Calculated properties

According to PET-OMat-S (machine-learned potential), Ge2 Ni3 Pd1 Si2 [No. 6] has a G_VRH of 52.42 GPa, a Young's modulus (Voigt–Reuss–Hill average) of 140.0 GPa, a Hill-averaged Poisson ratio of 0.335, a longitudinal wave speed cL in a polycrystal of 5.364 km/s, a polycrystalline transverse sound velocity of 2.671 km/s and a Debye temperature derived from elastic moduli of 373.2 K. At the PET-OMAD-S (machine-learned potential) level, SnGe [P63mc] shows a G_VRH of 24.30 GPa, a Young's modulus (Voigt–Reuss–Hill average) of 62.28 GPa, an E − E(P3m1) of -31.85 meV per atom, a Hill-averaged Poisson ratio of 0.281, a HV (empirical estimate) of 3.670 GPa and a longitudinal wave speed cL in a polycrystal of 3.785 km/s. According to MACE-MPA-0 (machine-learned potential), Au1 Co7 In4 [No. 10] has a G_VRH of 45.92 GPa, a Young's modulus (Voigt–Reuss–Hill average) of 123.9 GPa, a Hill-averaged Poisson ratio of 0.349, a longitudinal wave speed cL in a polycrystal of 4.403 km/s, a polycrystalline transverse sound velocity of 2.121 km/s and a Debye temperature derived from elastic moduli of 291.2 K. Measurements on PbTiO3 (Pm-3m) find a C11 of 234 GPa (cubic paraelectric, 783 K) and a C44 of 62 GPa (cubic paraelectric, 783 K). Measurements on PbTiO3 (P4mm) find a Young's modulus of 81 GPa (298 K). At the GGA-PBEsol level, cubic perovskite PbTiO3 shows a G_VRH of 98.81 GPa, a Young's modulus (Voigt–Reuss–Hill average) of 252.6 GPa, an elastic constant C11 of 318.1 GPa, an elastic constant C12 of 125.9 GPa and an elastic constant C44 of 100.7 GPa. According to SevenNet-0 (machine-learned potential), Ge2 Ni1 Ru1 [No. 4] has a G_VRH of 13.88 GPa, a Young's modulus (Voigt–Reuss–Hill average) of 40.24 GPa, a Hill-averaged Poisson ratio of 0.450, a longitudinal wave speed cL in a polycrystal of 4.087 km/s, a polycrystalline transverse sound velocity of 1.238 km/s and a Debye temperature derived from elastic moduli of 174.3 K. According to PET-OMat-S (machine-learned potential), Al4 Au4 Ba1 Ta1 [No. 99] has a G_VRH of 9.38 GPa, a Young's modulus (Voigt–Reuss–Hill average) of 27.08 GPa, an elastic constant C11 of 103.6 GPa, an elastic constant C12 of 65.90 GPa, an elastic constant C13 of 72.33 GPa and an elastic constant C33 of 100.5 GPa. At the MACE-MPA-0 (machine-learned potential) level, Ba2 Cu2 In1 La1 O7 [No. 25] shows a G_VRH of 44.39 GPa, a Young's modulus (Voigt–Reuss–Hill average) of 114.2 GPa, a Hill-averaged Poisson ratio of 0.286, a longitudinal wave speed cL in a polycrystal of 4.826 km/s, a polycrystalline transverse sound velocity of 2.641 km/s and a Debye temperature derived from elastic moduli of 352.4 K. Experiment gives unstrained GaP (zincblende, F-43m) a shear modulus of 58 GPa (isotropic polycrystal average), a Young's modulus of 142.9 GPa (isotropic polycrystal average) and a Poisson's ratio of 0.307. At the PET-OMat-S (machine-learned potential) level, GaP [F-43m] (on the lattice of InP) shows a G_VRH of 33.09 GPa, a Young's modulus (Voigt–Reuss–Hill average) of 61.58 GPa, an elastic constant C11 of 58.56 GPa, an elastic constant C12 of -2.24 GPa, an elastic constant C44 of 35.01 GPa and a Hill-averaged Poisson ratio of -0.069.